DFT results

We ran r²SCAN on the (11-20) surface of La7Ti8RuSb8O48 (P312) (remark: perhaps lowered by a distortion) and found that its surface energy is 1.52 J/m².
We ran r²SCAN on the Ga₃InO₆ (101̄) surface (Cm, monoclinic) and found that its surface energy is 0.75 J/m².
We ran r²SCAN on the GaTb₃S₂ (101̄) surface (C2/m, monoclinic) and found that its surface energy is 0.79 J/m².
When the (100) surface of TlBiF4 (P21/m) is calculated with r2SCAN+rVV10, the surface energy is 0.38 J/m².
When the SnAg₂Te₃ (001) surface (Cc, monoclinic) is calculated with r2SCAN+rVV10, the surface energy is 0.41 J/m².
We ran r2SCAN+rVV10 on the Os₂ZrHf (100) surface (Fm3̄m, cubic) and found that its surface energy is 3.19 J/m².
When the Ru₃Cr (202̄1) surface (P6₃/mmc, hexagonal) is calculated with r²SCAN, the surface energy is 2.79 J/m².
When the V₃TaC (201) surface (Pnma, orthorhombic) is calculated with GGA-PBEsol, the surface energy is 3.16 J/m².
When the Ti₃C₂As (101̄2) surface (P6₃/mmc, hexagonal) is calculated with GGA-PBEsol, the surface energy is 2.07 J/m².
When the (001) surface of InAsTe (Pnma) is calculated with r2SCAN+rVV10, the surface energy is 0.18 J/m².
When the Bi₂CaO₆ (0001) surface (P3̄1m, trigonal) is calculated with r²SCAN (remark: perhaps lowered by a distortion), the surface energy is 1.41 J/m².
We ran r²SCAN on the (10-1) surface of NdBi2TiNbO9 (P21) and found that its surface energy is 0.90 J/m².
When the Co₁₅Mn₂Y₂ (112̄3) surface (R3̄m, rhombohedral) is calculated with r²SCAN, the surface energy is 2.09 J/m².
When the AgSmAs₂ (411) surface (Pnma, orthorhombic) is calculated with r²SCAN, the surface energy is 0.89 J/m².
We ran r²SCAN on the NiHg₇Cs₈H₈F₄₈ (010) surface (Cm, monoclinic) (spin polarization neglected) and found that its surface energy is 0.17 J/m².
We ran r2SCAN+rVV10 on the body-centered cubic palladium (110) surface and found that its surface energy is 1.88 J/m². In the lab, Pd (fcc, Fm-3m) shows a mean surface energy of 2.1 J/m².
When the Hf₅ScN₅ (201̄) surface (C2/m, monoclinic) is calculated with DFT-LDA, the surface energy is 1.93 J/m².
When the Sc₂Ba₂O₅ (100) surface (Pbam, orthorhombic) is calculated with r2SCAN+rVV10, the surface energy is 1.12 J/m².
When the (211) surface of NbSi (Pnma) is calculated with r²SCAN, the surface energy is 1.59 J/m².
We ran r2SCAN+rVV10 on the InSc₃O₂ (001) surface (Pmmn, orthorhombic) and found that its surface energy is 1.20 J/m².
When the (121) surface of TlAg16B15Se32 (I-4) is calculated with r²SCAN, the surface energy is 0.26 J/m².
We ran r²SCAN on the SnScH (101̄1) surface (P6̄m2, hexagonal) and found that its surface energy is 1.09 J/m².
We ran r²SCAN on the (11-22) surface of Mg6GaGe2 (P-62m) and found that its surface energy is 0.79 J/m².
When the AgCu₄Sc (331) surface (F4̄3m, cubic) is calculated with r²SCAN, the surface energy is 1.70 J/m².